Calculated properties

| crystal | space group | case | theory | bulk modulus K [GPa] |
|---|---|---|---|---|
| NiS2Zr | C2/m, monoclinic | - | r2SCAN | 100 |
| Na2NiO2 | Cmc21 | no spin | r²SCAN+rVV10 | 85 |
| Pd6In2Si | P-62m | - | r2SCAN | 144 |
| AgTi4 | I4/mmm, tetragonal | spin-unpolarized | r2SCAN | 112 |